ZnIr2Cr (P4/mmm, no. 123), neutral vacant Ir site, 32-atom simulation cell; HSE06 hybrid DFT; density of electronic states g(E) within roughly 0.4 eV on either side of the Fermi level: 0.481 states/eV per atom
Pb2NiPtO6 (R3, no. 146); DFT (PBEsol) (remark: not the ground state); density of electronic states g(E) within roughly 0.4 eV on either side of the Fermi level: 0.472 states/eV per atom; DOS spin polarization near E_F: -5.79 %; largest local spin magnetic moment μ_spin: 1.190 μ_B
Cu6Pt (R-3, no. 148), neutral vacant Pt site, 28-atom simulation cell; HSE06 hybrid DFT; density of electronic states g(E) within roughly 0.4 eV on either side of the Fermi level: 0.249 states/eV per atom
Co3Ga2Al (P4/mmm), neutral Co-on-Al antisite, 24-atom cell; HSE06 hybrid DFT; density of electronic states g(E) within roughly 0.4 eV on either side of the Fermi level: 0.330 states/eV per atom; DOS spin polarization near E_F: -10.48 %; total spin moment per cell: 12.3 μ_B; largest local spin magnetic moment μ_spin: 2.317 μ_B
Mg3ZnGa4 (P-1), neutral Zn-on-Ga antisite, 32-atom cell; vdW-DF2; density of electronic states g(E) within roughly 0.4 eV on either side of the Fermi level: 0.355 states/eV per atom
Mo3TaSe4Te4 (Cm, no. 8), neutral O interstitial, 24-atom simulation cell; HSE06 hybrid DFT; density of electronic states g(E) within roughly 0.4 eV on either side of the Fermi level: 0.176 states/eV per atom
Co3Ta (I4/mmm, no. 139); DFT (PBEsol); density of electronic states g(E) within roughly 0.4 eV on either side of the Fermi level: 1.207 states/eV per atom; DOS spin polarization near E_F: -28.50 %; largest local spin magnetic moment μ_spin: 0.902 μ_B
C11b molybdenum digermanide, Cd incorporated on the Ge sublattice, doped with 5.56% cadmium; DFT (PBEsol); density of electronic states g(E) within roughly 0.4 eV on either side of the Fermi level: 0.331 states/eV per atom
TiAl3-type Pd3Ta, Be incorporated on the Pd sublattice (site 2 of 2), on 1 of 27 sublattice sites; r2SCAN meta-GGA; density of electronic states g(E) within roughly 0.4 eV on either side of the Fermi level: 0.391 states/eV per atom
Ga5InN5As (Cm, no. 8), Zn incorporated on the Ga sublattice (site 2 of 5), on 1 of 15 sublattice sites; r2SCAN+D3(BJ)+SOC; density of electronic states g(E) within roughly 0.4 eV on either side of the Fermi level: 0.028 states/eV per atom
Y6As3TeS2 (C2/m, no. 12), neutral vacant S site, 36-atom simulation cell; r2SCAN meta-GGA; density of electronic states g(E) within roughly 0.4 eV on either side of the Fermi level: 0.341 states/eV per atom
Pt2Mg (I41/amd, no. 141), Zn incorporated on the Mg sublattice, on 1 of 8 sublattice sites; DFT-LDA; density of electronic states g(E) within roughly 0.4 eV on either side of the Fermi level: 0.489 states/eV per atom